DFT results

Crystal	Symmetry	System	Functional	Remark	Result
Ni2AgSn	Fm-3m	(110) surface, 8.6 Å film	BLYP	doubtful: it includes the strain energy of another functional's geometry	E_surf 0.44 J/m2
Ga3NPAs (010)	Cm, #8	film thickness 5.5 Å	vdW-DF-cx	doubtful: it includes the strain energy of another functional's geometry	E_surf 0.94 J/m2
CeLaRu4	F-43m, #216	point defect Ba_Ce, 1 of 4 replaced	PET-OMat-S (machine-learned potential)	-	energy of substitution 2.58 eV
NbSiC2	R3m, #160	-	r2SCAN meta-GGA	-	N(E) within ~0.4 eV of EF 0.376 states/eV per atom
Hf3Zr2CN4	Cm, #8	-	DFT (PBEsol)	-	N(E) within ~0.4 eV of EF 0.279 states/eV per atom
FeTi2S2Se2 (001)	C2/m, #12	film thickness 15.7 Å	DFT (PBEsol)	doubtful	calculated energy gap 0.00 eV
K2PtSi2 (11-20)	P-3m1, #164	film thickness 11.5 Å	HSE06 hybrid DFT	-	VBM depth below vacuum 3.54 eV
α-TiNBr	-	2D sheet, 1-layer slab	vdW-DF-C09	-	calculated lowest direct band-gap energy E_dir 0.559 eV
HfZrSe2Te2	Cm, #8	-	PBE+D3(BJ)	-	calculated energy gap 0.00 eV
Al2NP (11-20)	R3m, #160	film thickness 3.5 Å	HSE06 hybrid DFT	-	calculated energy gap 3.60 eV
MgCdZn2S4	Pm	neutral Mg-on-Zn antisite (site 1 of 2), 32-atom cell, from the pure elements	DFT (PBEsol)	doubtful: it includes the strain energy of another functional's geometry	E_form -1.40 eV
Pt12Pd2Au	C2/m, #12	-	DFT (PBE)	-	volume per atom 15.7 Å3/atom